DFT results

## O vacancy with 2 neighboring O replaced by 2 N, near the a-HfO₂/a-In₂O₃ interface, 2.4 Å into the amorphous In2O3 from interface 1
HISS results
remark: one site in one model; a lower structure may be missing; the defect moves or rebonds away from this site; an unsure charge correction; not checked against measurements
ΔE_pass vs. gas-phase N₂ and O₂ molecules, negative if exothermic, EF at the mid-gap of a-In₂O₃: 3.89 eV